Simulation summary

Within DFT-PBEsol, CdHgSSe (space group P3m1) (-3% biaxial strain in the (0001) plane, other dimensions held) is found to have an energy difference ΔE with respect to the unstrained lattice of 21.00 meV per atom and an average in-plane stress (σ_xx + σ_yy)/2 (tensile > 0) of -4.262 GPa. Within DFT-PBE, ZnGeO2 (space group P4/nmm) is found to have an enthalpy of formation of -1.0 eV atom⁻¹. A 2D sheet of HfVS4 (+4% biaxial strain in its plane) was studied in MS2, where its largest on-site spin moment equals 1.057 μ_B. Within DFT-PBEsol, CoNiCu (space group Imm2) is found to have a V/N of 11 Å3/atom. TiMoSTe3 (space group P3m1) (on the lattice of WMoSTe3) was studied in PW91, where its near-Fermi-level density of states (DOS, window half-width ≈ 0.2 eV) equals 0.418 states/eV per atom. WCrO6 (space group P4/mmm) (at 6 GPa) was studied in DFT-PBEsol, where its a-axis length equals 3.695 Å, its unit-cell edge length c equals 7.309 Å, its ρ equals 5.522 g/cc, its average nearest-neighbour interatomic distance equals 1.817 Å, its distance from tungsten to the closest atom in its first coordination shell equals 1.847 Å and its longest W–X distance (X = first-shell neighbor) equals 1.887 Å. NaMg14V (space group P-6m2) (+0.8% biaxial strain in the (0001) plane) was studied in DFT-PBEsol, where its near-Fermi-level density of states (DOS, window half-width ≈ 0.4 eV) equals 0.528 states/eV per atom, its electron spin polarization in an energy window around E_F equals 11.83 %, its largest on-site spin moment equals 2.555 μ_B, its energy difference ΔE with respect to the unstrained lattice equals 0.711 meV per atom and its average in-plane stress (σ_xx + σ_yy)/2 (tensile > 0) equals 0.662 GPa. Within DFT-PBEsol, AlGaB2As4 (space group P-42m) is found to have a transverse sound velocity v_t of the polycrystalline aggregate of 3.632 km/s and a Debye characteristic temperature from elastic data of 457.5 K. Within HSE06@PBE, a 2D sheet of PtTe2 (platinum ditelluride) is found to have a calculated minimum direct energy gap of 1.440 eV. Within r2SCAN+rVV10, TaTe2 (tantalum(IV) telluride) (space group R-3m) (remark: without LO-TO splitting) is found to have a top zone-centre optical mode of 220 cm^-1. Sr2PbSnO6 (space group Fm-3m) was studied in DFT (r2SCAN) (remark: doubtful), where its calculated bandgap equals 0.5 eV. SnPbZr2O6 (space group Pmm2) was studied in DFT (LDA) (remark: doubtful), where its average nearest-neighbour interatomic distance equals 2.106 Å.